crystal & symmetry & system & functional & remark & result \\
\hline
extra O atom at an interstitial site near the amorphous HfO$_2$/amorphous InGa$_3$Zn$_2$O$_8$ interface & - & a-HfO$_2$, 0.1 Å from interface 2, neighbours 1 Hf + 2 O at q = +2, 2 Hf + 1 In at q = -2 & DFT-HSE06 & one site in one model; the glass itself may hold the carrier; this method missed its lab check & thermodynamic transition level ε(+2/+1) relative to the valence band maximum of amorphous InGa$_3$Zn$_2$O$_8$ 0.60 eV; (+2/+1) charge transition level below the CBM of amorphous InGa$_3$Zn$_2$O$_8$ 2.26 eV; thermodynamic transition level ε(+2/+1) relative to the valence band maximum of amorphous HfO$_2$ 0.54 eV; (+2/+1) charge transition level below the CBM of amorphous HfO$_2$ 5.02 eV; thermodynamic transition level ε(+1/0) relative to the valence band maximum of amorphous InGa$_3$Zn$_2$O$_8$ 0.68 eV; (+1/0) charge transition level below the CBM of amorphous InGa$_3$Zn$_2$O$_8$ 2.18 eV \\
(101) surface of α-cristobalite SiO$_2$ with 4.9 Q³ silanols/nm² & - & band of the bend of OH bonded to Si (mixed with the Si-O stretch of OH bonded to Si; motion of the slab's own bonds; the 4th highest in wavenumber of 6 such; one mode per cell) at the reacting site before the step Si-O-H* + HfCl4 → Si-O-HfCl3* + HCl (earlier: SiCl4 binds at O-H and loses Cl as HCl, then H2O replaces the grafted group's Cl with OH, releasing HCl (three times)), lateral cell size 1.6 nm² & DFT-PBEsol & such values missed their lab check in r2SCAN+rVV10 & ω$_{harm}$ 1014 cm^-1 \\
In-site-doped In$_2$O$_3$ (Ia-3) with [Te]/([Te] + [In]) = 3.12% (9.5×10²⁰ cm⁻³) & - & dopants: neutral and periodic, site neighbors: 6 O, lattice: undoped r2SCAN, site symmetry: 3, SOC: off & LAK on r²SCAN geometries & not checked against measurements; another form is close in energy, and other methods may prefer it & E$_F$ relative to the CB edge (undoped host, rigid bands, equal number of added electrons) 1.172 eV; Fermi-level DOS of the undoped crystal in the rigid-band approximation (RBA) at the same electron density n 1.6e+21 per eV per cm³ \\
hcp Ru (11$\bar{2}$4)[1$\bar{1}$00] symmetric tilt grain boundary containing Cl & - & 1 solute atom per 0.65 nm² & DFT-r2SCAN & not checked against measurements; the host has moments that may be an artifact & ΔE$_{seg}$,FS from substitutional bulk Ru, minimum-energy site on either fracture surface, negative if bound -6.70 eV \\
3C-silicon carbide & F$\bar{4}$3m & molybdenum interstitial (Mo$_{\mathrm{i}}$), in the lowest-lying minimum on its diffusion path & DFT-PBEsol & not checked against measurements & trace of the relaxation volume tensor for q = +1, E$_F$ at the VBM 17.6 Å³; trace of the relaxation volume tensor for q = +1, E$_F$ at the CBM 16.9 Å³ \\
O vacancy near the amorphous HfO$_2$/amorphous SiO$_2$ interface & - & 1.4 Å into the amorphous SiO2 from interface 2, total charge +1, reaction: H in the O vacancy → the vacancy + H on a nearby anion & DFT-HSE06 & one path at one site in one model; an end point may not be fully relaxed; may include a change elsewhere in the stack; more than one step, with one saddle converged; not checked against measurements & reverse barrier 2.21 eV \\
elementary step CH$_3$* → CH$_2$* + H* on the Si-terminated (10$\bar{1}$2) surface of NbSi$_2$ at a preadsorbed Si coverage of 11.7 nm⁻² & - & simulation cell of 1.53 nm² in the surface plane & rev-vdW-DF2 & not checked against measurements; the layer has a lower arrangement that the search missed & reaction energy for separately adsorbed reactants and products -0.05 eV \\
Ir (iridium) & Fm$\bar{3}$m & F_Ir–O_Ir defect pair, with both F and O off-center,, 108-site supercell, r = 4.32 Å, lattice-site spacing 4.72 Å, no neighbours of the host in common, F with 3 Ir neighbours, O with 3 Ir neighbours & DFT-r2SCAN & this method missed its lab check on indium's pairs in Cu and Ag; may include binding to the vacancies beside the guests; the interaction reaches far, so further shells and periodic images may matter & binding energy (positive for attraction) 0.144 eV \\
O vacancy with 2 N in place of 2 O beside it near the interface of orthorhombic Hf0.5Zr0.5O2(100) on amorphous SiO2 & - & in orthorhombic Hf$_{0.5}$Zr$_{0.5}$O$_2$, 0.3 Å from interface 1 & HISS & one site in one model; a metastable level in HSE06; includes a wider rearrangement of the stack; the same calculation in HSE06 missed its lab check & Fermi energy, from the orthorhombic Hf$_{0.5}$Zr$_{0.5}$O$_2$ VBM, at which charge states +3 and +2 are equally stable 2.50 eV \\
polar Pca2₁ phase of ZrO$_2$ with 3.12 cat.% Al and Cl on 1.56% of anion sites & - & mechanically free, single Zr$_{31}$AlO$_{63}$Cl SQS, monodomain, long axis as 1, polarization as 3, sign of P taken from the fluorite reference & r²SCAN+rVV10 & not checked against measurements & elastic stiffness C$_{11}$ 339 GPa; elastic stiffness C$_{22}$ 378 GPa; elastic stiffness C$_{33}$ 370 GPa; elastic stiffness C$_{23}$ 123 GPa; elastic stiffness C$_{13}$ 96 GPa; elastic stiffness C$_{12}$ 131 GPa \\
ordered Hf$_{0.5}$Zr$_{0.5}$O$_2$ & Pc & magnesium–vacancy defect pair (Mg$_{\mathrm{Hf}}$–v$_{\mathrm{O}}$), O site, CN = 2 Hf + 1 Zr, ⟨d⟩ = 2.11 Å, M = 0 μB (q = +2) and 1 μB (q = +1) & DFT-HSE06 & one charge is never the lowest (negative U); one vibration describes it poorly; the host also self-traps holes; from an extrapolated curve; such barriers missed their lab check, and real ones can be far lower & Marcus barrier height for hole trapping at the defect with charge +1 0.36 eV \\
O penetration into Ti(0001) & - & oxygen coverage 1.9 nm⁻², from the most favorable site on the surface to the most favorable one at most 2.15 Å beneath it & r²SCAN+rVV10 on rescaled rev-vdW-DF2 geometries & the same calculation in rev-vdW-DF2 missed its lab check; magnetic, but relaxed without spin & effective barrier for the overall process, ZPE not included 1.73 eV \\